Computed values

- amorphous In-Zn mixed oxide with a molar In-to-Zn ratio of 5:1, In atom (bonded to 6 O; 2.96 Å from the defect) at interstitial H (charge -1; as H on metal; nearest metals In at 1.8 Å, In at 1.9 Å, In at 3.0 Å, In at 3.5 Å and Zn at 3.6 Å): r2SCAN (remark: not checked against measurements; a learned potential made the glass; usually not the lowest form at this charge; without the cell's charged background, about 0.2 eV higher per unit of positive charge; with the core hole its sign may differ) initial-state indium 1s core-electron binding energy minus its mean value in the film without defects 0.05 eV, In 1s binding energy shift without final-state effects, relative to the same atom in the absence of the defect 0.09 eV